Computed values

r²SCAN predicts that CeB (Cmcm) has a crystal density of 6.20 g/cc, a formation energy with respect to competing phases of 52 meV/atom, an E<sub>coh</sub> per atom of 5.45 eV per atom and a DOS at the Fermi level of 1.28 per eV per atom. r²SCAN gives Zr<sub>16</sub>Co<sub>2</sub>As<sub>17</sub> (P-3m1) an atomic volume of 20 Å³ per atom. r2SCAN+rVV10 gives PdRuIr<sub>2</sub>Te<sub>8</sub> (P2<sub>1</sub>/m) an E<sub>f</sub> of -0.3 eV per atom. r²SCAN predicts that CoPt<sub>2</sub> (I4/mmm) has a crystal density of 17.73 g/cc, a formation energy with respect to competing phases of -10 meV/atom, an E<sub>coh</sub> per atom of 5.52 eV per atom and a DOS at the Fermi level of 0.63 per eV per atom.